First-principles data

amorphous Ga-Zn oxide (Ga:Zn = 2:1), Ga atom (bonded to 4 O; 3.54 Å from the defect) at an O vacancy (charge 0; the missing O was bonded to 3 Ga; nearest metals Ga at 1.3 Å, Ga at 1.8 Å, Ga at 2.9 Å, Zn at 3.4 Å and Ga at 3.5 Å) | DFT-r2SCAN (remark: such values missed their lab check; a learned potential made the glass; includes a lasting rearrangement of the glass) | quadrupole coupling C_Q of ⁷¹Ga: -25.3 MHz | field-gradient asymmetry η: 0.57
amorphous Ga-Zn oxide (Ga:Zn = 1:2), Ga atom (bonded to 4 O; 3.32 Å from the defect) at an O vacancy holding one H (charge +1; as H on metal; the missing O was bonded to 1 Ga and 2 Zn; nearest metals Ga at 1.7 Å, Zn at 1.9 Å, Zn at 3.3 Å, Zn at 3.3 Å and Ga at 3.3 Å) | DFT-r2SCAN (remark: such values missed their lab check; a learned potential made the glass) | quadrupole coupling C_Q of ⁷¹Ga: -20.4 MHz | field-gradient asymmetry η: 0.89
a-GaZnO (Ga:Zn = 1:1), Ga atom (with a share of the trapped electrons; neighbours O at 1.87, 1.93 and 2.02 Å; nearest metal Zn at 2.50 Å; 1.72 Å from the defect) at an O vacancy holding one H (charge -1; as H on metal; the missing O was bonded to 2 Ga and 1 Zn; nearest metals Zn at 1.7 Å, Ga at 1.7 Å, Ga at 2.1 Å, Zn at 3.4 Å and Ga at 3.5 Å) | DFT-r2SCAN (remark: such values missed their lab check; a learned potential made the glass; metals trap two of the electrons) | quadrupole coupling C_Q of ⁷¹Ga: -34.8 MHz | field-gradient asymmetry η: 0.56
amorphous mixed oxide of indium, gallium and zinc in the atomic proportions 2:3:1, Ga atom (bonded to 5 O; 3.89 Å from the defect) at interstitial H (charge +1; as a hydroxyl; nearest metals Ga at 2.4 Å, Ga at 2.6 Å, In at 2.7 Å, Ga at 2.8 Å and Ga at 3.0 Å) | DFT-r2SCAN (remark: such values missed their lab check; a learned potential made the glass) | quadrupole coupling C_Q of ⁷¹Ga: 11.4 MHz | field-gradient asymmetry η: 0.75
amorphous In-Ga-Zn oxide (In:Ga:Zn = 1:4:1), Ga atom (bonded to 4 O; 3.93 Å from the defect) at an O vacancy (charge +2; the missing O was bonded to 2 Ga and 1 Zn; nearest metals Ga at 1.9 Å, Zn at 2.1 Å, Ga at 2.6 Å, Ga at 3.4 Å and Ga at 3.4 Å) | HSE06 on r2SCAN geometries (remark: such values missed their lab check; a learned potential made the glass; includes a lasting rearrangement of the glass) | quadrupole coupling C_Q of ⁷¹Ga: 18.6 MHz
a-GaZnO (Ga:Zn = 5:1), Ga atom (bonded to 4 O; 3.80 Å from the defect) at an O vacancy with one H 2.4 Å away (charge -1; as H on metal; the missing O was bonded to 2 Ga and 1 Zn; the metals nearest to the vacant site are Ga at 1.5 Å, Zn at 1.7 Å, Ga at 2.1 Å, Ga at 2.6 Å and Ga at 2.9 Å) | DFT-r2SCAN (remark: such values missed their lab check; a learned potential made the glass; metals trap two of the electrons) | quadrupole coupling C_Q of ⁷¹Ga: 8.1 MHz | field-gradient asymmetry η: 0.36
Ga2O3 with an amorphous structure, Ga atom (bonded to 5 O; to 4 O without the defect; 3.98 Å from the defect) at interstitial H (charge -1; as H on metal; nearest metals Ga at 1.6 Å, Ga at 1.8 Å, Ga at 2.8 Å, Ga at 2.8 Å and Ga at 3.0 Å) | LAK on r2SCAN geometries (remark: such values missed their lab check; a learned potential made the glass; usually not the lowest form at this charge; includes a lasting rearrangement of the glass) | quadrupole coupling C_Q of ⁷¹Ga: -15.9 MHz
amorphous mixed oxide of indium, gallium and zinc in the atomic proportions 3:2:1, Ga atom (bonded to 4 O and 1 H; to 5 O without the defect; 1.74 Å from the defect) at an O vacancy holding one H (charge -1; as H on metal; the missing O was bonded to 1 In, 1 Ga and 1 Zn; nearest metals In at 1.9 Å, Ga at 2.0 Å, Zn at 2.4 Å, In at 2.5 Å and Ga at 3.0 Å) | DFT-r2SCAN (remark: such values missed their lab check; a learned potential made the glass; it may ionize in a larger cell; metals trap two of the electrons, and in HSE06 such forms are almost never as stable as charge +1; includes a lasting rearrangement of the glass) | quadrupole coupling C_Q of ⁷¹Ga: -13.3 MHz | field-gradient asymmetry η: 0.79